tetragonal Ti₄Pd₅Zn (space group P4/mmm) by r²SCAN => net spin moment 0.0 Bohr magnetons per atom
monoclinic CuRhTeO₆ (space group C2/c) by r2SCAN+U => net spin moment 0.2 Bohr magnetons per atom
tetragonal neptunium trioxide (space group I4/mcm) by r2SCAN+U => net spin moment 0.0 Bohr magnetons per atom
CsKUCl6 (space group P-31c) by r2SCAN+U => net spin moment 0.2 Bohr magnetons per atom
rhombohedral NbMo₂Fe₉ (space group R3̄m) by r²SCAN => net spin moment 1.8 Bohr magnetons per atom
orthorhombic CeScS₃ (space group Cmcm) by r²SCAN => net spin moment 0.2 Bohr magnetons per atom
TlNpSnCl6 (space group P-31c) by r2SCAN+U => net spin moment 0.4 Bohr magnetons per atom
monoclinic Rb₂AgU₂S₆ (space group C2/m) by r2SCAN+rVV10 => net spin moment 0.3 Bohr magnetons per atom
C10H18Cu2N4O10 (space group P-1) by r2SCAN+rVV10 => net spin moment 0.0 Bohr magnetons per atom
orthorhombic V₃WIr₄ (space group Cmmm) by r²SCAN => net spin moment 0.1 Bohr magnetons per atom
tetragonal Ra₂NiCoS₄ (space group P4mm) by r²SCAN => net spin moment 0.0 Bohr magnetons per atom
Y2Ga (space group Pnma) by r²SCAN => net spin moment 0.3 Bohr magnetons per atom